First-principles data

1. trigonal Rb2KAt3 [P-3m1, trigonal], neutral point defect V_Rb, 24-atom cell: DFT-r2SCAN average outward relaxation of the first-neighbor shell around the defect 0.067 Å, largest atomic shift in the host crystal 0.070 Å